Simulation summary

1. Ga4ScY3 [Im-3m, cubic]: r²SCAN-L (remark: doubtful: it includes the strain energy of another functional's geometry) formation energy -0.58 eV per atom
2. Pb2FeC6P6 [P-3, trigonal]: rVV10 formation energy 0.92 eV per atom
3. LaAlBi2 [P6/mmm]: MACE-MPA-0 (machine-learned potential) formation energy -0.50 eV per atom
4. In3ScS6 [R-3, rhombohedral]: r²SCAN formation energy -1.10 eV per atom
5. GeSi10C3 [R3m, rhombohedral]: rev-vdW-DF2 formation energy 0.59 eV per atom
6. ordered InP0.25Sb0.75 [I-42m, tetragonal]: r²SCAN formation energy -0.26 eV per atom
7. MnCr2TaO8 [Cm, monoclinic]: HSE (remark: doubtful: it includes the strain energy of another functional's geometry) formation energy -2.15 eV per atom
8. Nb7Co6 [R-3m]: HSE formation energy 0.14 eV per atom